Calculated properties

| crystal | symmetry | system | method | remark | result |
|---|---|---|---|---|---|
| Sc-Co-Cu compound Sc3CoCu2 | P4/mmm | Ti-on-Sc substitution (Ti_Sc) (14-fold site), 1-in-12 replacement | DFT (r2SCAN) | doubtful | net spin magnetization integrated over the cell 1.935 Bohr magnetons; largest atomic spin magnetic moment 1.198 Bohr magnetons |
| CuSbSe | P213 | Mn-on-Cu substitution (Mn_Cu), x_Mn = 12.5% | hybrid DFT (HSE06) | - | net spin magnetization integrated over the cell 2.642 Bohr magnetons; largest atomic spin magnetic moment 3.518 Bohr magnetons |
| K2NiF4-type Sr2TiO4 | - | Gd-on-Sr substitution (Gd_Sr), 1-in-10 replacement | DFT (r2SCAN) | doubtful | net spin magnetization integrated over the cell 6.875 Bohr magnetons; largest atomic spin magnetic moment 6.926 Bohr magnetons |
| potassium niobium oxide KNbO3 | Amm2 | Si-on-O substitution (Si_O) (6-fold site), 1-in-18 replacement | r²SCAN+rVV10 | - | net spin magnetization integrated over the cell 2 Bohr magnetons |
| barium strontium silicide BaSrSi | F-43m | neutral Si monovacancy (V_Si), 24-atom supercell | DFT (LDA) | - | net spin magnetization integrated over the cell 0.000 Bohr magnetons; largest atomic spin magnetic moment 0.000 Bohr magnetons |
| alpha-BiFeO3 | - | P-on-Bi substitution (P_Bi), 1-in-8 replacement | mBEEF | - | net spin magnetization integrated over the cell 0.000 Bohr magnetons; largest atomic spin magnetic moment 3.997 Bohr magnetons |
| chromium gallium aluminum oxide CrGa2AlO6 | R3 | Pt-on-Cr substitution (Pt_Cr), 1-in-4 replacement | DFT-PBEsol | - | net spin magnetization integrated over the cell 10 Bohr magnetons; largest atomic spin magnetic moment 2.507 Bohr magnetons |
| karrooite (MgTi2O5) | Cmcm | Ga substituting for Mg, 16.7% Ga | DFT-PBEsol | doubtful: the moment doesn't fit the electron count, so bands are partly filled on this k-mesh | net spin magnetization integrated over the cell 0.709 Bohr magnetons; largest atomic spin magnetic moment 0.061 Bohr magnetons |
| CaTeO4 | Pbcn | N substituting for O (next to 2 Te), 1 in 32 | DFT (r2SCAN) | - | net spin magnetization integrated over the cell 1 Bohr magnetons; largest atomic spin magnetic moment 0.739 Bohr magnetons |
| B20 CoSi | - | Ag-on-Si substitution (Ag_Si), 1-in-16 replacement | DFT-PBEsol | doubtful: the moment doesn't fit the electron count, so bands are partly filled on this k-mesh | net spin magnetization integrated over the cell 1.627 Bohr magnetons; largest atomic spin magnetic moment 0.175 Bohr magnetons |
| tungsten aluminum oxide WAlO4 | C2/m | P-on-O substitution (P_O) (site 1 of 3), x_P = 12.5% | r²SCAN-L | - | net spin magnetization integrated over the cell 1 Bohr magnetons; largest atomic spin magnetic moment 0.305 Bohr magnetons |
| monoclinic HfO2 | P21/c | Mg-on-Hf substitution (Mg_Hf), x_Mg = 12.5% | mBJ | - | net spin magnetization integrated over the cell 2 Bohr magnetons; largest atomic spin magnetic moment 0.744 Bohr magnetons |
| β-As2Te3 | R-3m | Mn-on-As substitution (Mn_As), 1-in-14 replacement | rVV10 | - | net spin magnetization integrated over the cell 4 Bohr magnetons; largest atomic spin magnetic moment 3.686 Bohr magnetons |
| vanadium cobalt gallium selenide V3CoGaSe8 | R3m | As-on-Se substitution (As_Se) (next to 1 Ga and 3 V), 1-in-16 replacement | DFT (LDA) | - | net spin magnetization integrated over the cell 5.057 Bohr magnetons; largest atomic spin magnetic moment 0.817 Bohr magnetons |
| Mg3Cd3Se5Te | P3m1 | As-on-Se substitution (As_Se) (site 5 of 5), 1-in-20 replacement | DFT (r2SCAN) | doubtful | net spin magnetization integrated over the cell 0.984 Bohr magnetons |
| Mg2Zn3SSe4 | R3m | Bi substituting for Mg (site 2 of 2), 1 in 8 | rev-vdW-DF2 | - | net spin magnetization integrated over the cell 0.926 Bohr magnetons; largest atomic spin magnetic moment 0.323 Bohr magnetons |